Calculated properties

crystal	symmetry	system	lab value	theory	result
NbPtS4	P-3m1	-	-	HSE06+D3(BJ)	mean density of states in a window of roughly ±0.4 eV centred on EF 0.249 states/eV per atom
MgLa2MnC	P4/mmm	-	-	BEEF-vdW	mean density of states in a window of roughly ±0.4 eV centred on EF 0.865 states/eV per atom; spin polarization near EF -15.79 %; maximum atom-resolved spin moment 2.723 μB
V5Mo3	P4/mmm	W_Mo (site 2 of 2), sublattice concentration 1/12	-	DFT-r2SCAN	mean density of states in a window of roughly ±0.4 eV centred on EF 1.082 states/eV per atom
Cu3Au-type VPt3	-	-	VPt3 (phase not stated): ordered moment 1 μB (for V, 1.7 K, atomically ordered)	DFT-PBEsol	mean density of states in a window of roughly ±0.4 eV centred on EF 1.024 states/eV per atom; spin polarization near EF 65.57 %; maximum atom-resolved spin moment 1.430 μB
Sn3Si5C6Ge2	R3m	N_C (site 3 of 6), with 16.7% nitrogen	-	optB88-vdW	mean density of states in a window of roughly ±0.4 eV centred on EF 0.212 states/eV per atom
Ru2Ni5Ge2Si2	P3m1	Cu_Ni (next to 1 Ge, 3 Ni, 6 Ru and 4 Si), sublattice concentration 1/15	-	v2-sregTM	mean density of states in a window of roughly ±0.4 eV centred on EF 0.529 states/eV per atom
Ru3Pt	P63/mmc	-	-	DFT-PBEsol	mean density of states in a window of roughly ±0.4 eV centred on EF 1.094 states/eV per atom
Pd3AgCu2	P4/mmm	neutral Cu-on-Pd antisite (8-fold site), 24-atom cell	-	AM05	mean density of states in a window of roughly ±0.4 eV centred on EF 0.822 states/eV per atom
L12 Fe3Ge	-	Bi_Fe, with 16.7% bismuth	-	DFT (LDA)	mean density of states in a window of roughly ±0.4 eV centred on EF 1.042 states/eV per atom; spin polarization near EF -56.97 %; total magnetic moment per cell 12.26 μB; maximum atom-resolved spin moment 2.781 μB
Cs2MoBr6	Fm-3m	V_Cs^×, 36-atom simulation cell	-	DFT-r2SCAN	mean density of states in a window of roughly ±0.4 eV centred on EF 0.361 states/eV per atom; spin polarization near EF 99.45 %; total magnetic moment per cell 7 μB; maximum atom-resolved spin moment 1.453 μB
Lu2Ni2Sn	P4/mbm	-	-	MS0	mean density of states in a window of roughly ±0.4 eV centred on EF 0.597 states/eV per atom
Ca2MgZn4Ge3	P-4m2	-	-	HISS	mean density of states in a window of roughly ±0.4 eV centred on EF 0.155 states/eV per atom